Calculated properties

- ZnGaInO4 (P2/m), In vacancy, with an ordered cation distribution, In sublattice site surrounded by 6 O at 2.19 Å on average, net spin moment 1 μB when the charge is -2 and 0 μB when it is -3: DD-r2SCAN + one-dimensional multiphonon theory with HSE06 coupling (remark: such values missed their lab check badly, and real capture can be far faster) electron trapping cross-section at 300 K, direct multiphonon mechanism, trap charge -2 before capture 1.5e-19 cm²
- hexagonal La2O3, Mn at the La position, net magnetization 3 μB (q = +1), 4 μB (q = 0), metastable geometry for q = +1: HISS + one-dimensional multiphonon theory with HSE06 coupling (remark: one charge is never the lowest (negative U); may be a broken-symmetry spin state; the host also self-traps holes; from an extrapolated curve; such values missed their lab check badly, and real capture can be far faster) hole capture cross section by direct multiphonon emission at 300 K for the defect in charge state 0 8.8e-15 cm²
- β-Si3N4 (P63/m), Ag on Si's site, net spin 3 μB at charge 0 and 2 μB at charge -1: r2SCAN + one-dimensional multiphonon theory with HSE06 coupling (remark: from an extrapolated curve; other routes probably dominate; such values missed their lab check badly, and real capture can be far faster) hole capture cross section by direct multiphonon emission at 300 K for the defect in charge state -1 3.2e-14 cm²
- monoclinic HfO2, Li at the Hf position, N↑ − N↓ equivalent to 2 μB at q = +1 and 1 μB at q = 0: HISS + one-dimensional multiphonon theory with HSE06 coupling (remark: the same atoms are lower as another defect; the host also self-traps holes; from an extrapolated curve; near or past the s-wave limit, so it only shows fast capture; such values missed their lab check badly, and real capture can be far faster) hole capture cross section by direct multiphonon emission at 300 K for the defect in charge state 0 1e-14 cm²
- cubic InP (F-43m), P vacancy, N↑ − N↓ equivalent to 0 μB at q = +1 and 1 μB at q = 0: HSE06 + one-dimensional multiphonon theory (remark: one charge is never the lowest (negative U); other routes probably dominate; such values missed their lab check badly, and real capture can be far faster) electron trapping cross-section at 300 K, direct multiphonon mechanism, trap charge +1 before capture 2.7e-15 cm², electron trapping cross-section at 150 K, direct multiphonon mechanism, trap charge +1 before capture 1e-15 cm², electron trapping cross-section at 450 K, direct multiphonon mechanism, trap charge +1 before capture 3.1e-15 cm², nonradiative electron capture coefficient at 300 K, direct multiphonon emission, for a center initially in charge state +1 1.1e-07 cm³/s, thermal activation energy of σn near 300 K, electron capture at q = +1 0.02 eV
- c-Si, substitutional Zn, N↑ − N↓ equivalent to 1 μB at q = -1 and 0 μB at q = -2: HISS + one-dimensional multiphonon theory with HSE06 coupling (remark: this level is far from its measurements; from an extrapolated curve; other routes probably dominate; such values missed their lab check badly, and real capture can be far faster) hole capture cross section by direct multiphonon emission at 300 K for the defect in charge state -2 4.2e-20 cm²
- wurtzite GaN, Rh at the Ga position, N↑ − N↓ equivalent to 1 μB at q = +1 and 2 μB at q = 0: HSE06 + one-dimensional multiphonon theory (remark: from an extrapolated curve; other routes probably dominate; such values missed their lab check badly, and real capture can be far faster) electron trapping cross-section at 300 K, direct multiphonon mechanism, trap charge +1 before capture 3.2e-19 cm², electron trapping cross-section at 150 K, direct multiphonon mechanism, trap charge +1 before capture 1.6e-19 cm², electron trapping cross-section at 450 K, direct multiphonon mechanism, trap charge +1 before capture 9.9e-19 cm², nonradiative electron capture coefficient at 300 K, direct multiphonon emission, for a center initially in charge state +1 8.3e-12 cm³/s, thermal activation energy of σn near 300 K, electron capture at q = +1 0.06 eV
- monoclinic Ga2O3, Cr at the Ga position, 6-fold O-coordinated Ga site, mean distance 2.00 Å, total magnetic moment 1 μB for q = +2 and 2 μB for q = +1, metastable configuration for q = +2: DD-r2SCAN + one-dimensional multiphonon theory with HSE06 coupling (remark: may be a broken-symmetry spin state; the carrier changes its orbital on the way; the host also self-traps holes; from an extrapolated curve; the repulsion is overstated; such values missed their lab check badly, and real capture can be far faster) hole capture cross section by direct multiphonon emission at 300 K for the defect in charge state +1 1.1e-19 cm²
- 4H-SiC, Ni interstitial defect, net magnetization 2 μB (q = +2), 1 μB (q = +1), metastable geometry for q = +1: DD-r2SCAN + one-dimensional multiphonon theory with HSE06 coupling (remark: such values missed their lab check badly, and real capture can be far faster) hole capture cross section by direct multiphonon emission at 300 K for the defect in charge state +1 5.3e-17 cm²
- corundum (Al2O3), Sb at the Al position, N↑ − N↓ equivalent to 1 μB at q = -1 and 0 μB at q = -2: HISS + one-dimensional multiphonon theory with HSE06 coupling (remark: such values missed their lab check badly, and real capture can be far faster) electron trapping cross-section at 300 K, direct multiphonon mechanism, trap charge -1 before capture 2.2e-18 cm²
- bixbyite In2O3, O self-interstitial, N↑ − N↓ equivalent to 1 μB at q = +1 and 0 μB at q = 0: r2SCAN + one-dimensional multiphonon theory with HSE06 coupling (remark: the host also self-traps holes; from an extrapolated curve; near or past the s-wave limit, so it only shows fast capture; such values missed their lab check badly, and real capture can be far faster) hole capture cross section by direct multiphonon emission at 300 K for the defect in charge state 0 3.8e-16 cm²
- low quartz (SiO2), As-H pair (As_Si–H_i), N↑ − N↓ equivalent to 0 μB at q = +2 and 1 μB at q = +1: HSE06 + one-dimensional multiphonon theory (remark: it has rearranged away from the named sites; one charge is never the lowest (negative U); the pair isn't bound at some charges; one vibration describes it poorly; other routes probably dominate; depends on where the coupling is taken; such values missed their lab check badly, and real capture can be far faster) electron trapping cross-section at 300 K, direct multiphonon mechanism, trap charge +2 before capture 5.3e-19 cm², electron trapping cross-section at 150 K, direct multiphonon mechanism, trap charge +2 before capture 9.1e-19 cm², electron trapping cross-section at 450 K, direct multiphonon mechanism, trap charge +2 before capture 5.6e-19 cm², nonradiative electron capture coefficient at 300 K, direct multiphonon emission, for a center initially in charge state +2 8.8e-12 cm³/s, thermal activation energy of σn near 300 K, electron capture at q = +2 -0.01 eV
- monoclinic ZrO2 (P21/c), S at the O position, 3-fold Zr-coordinated O site, mean distance 2.09 Å, total magnetic moment 1 μB for q = +3 and 0 μB for q = +2, metastable configuration for q = +2: DD-r2SCAN + one-dimensional multiphonon theory with HSE06 coupling (remark: it has rearranged away from the named sites; one charge is never the lowest (negative U); the host also self-traps holes; the repulsion is overstated; such values missed their lab check badly, and real capture can be far faster) hole capture cross section by direct multiphonon emission at 300 K for the defect in charge state +2 7.8e-20 cm²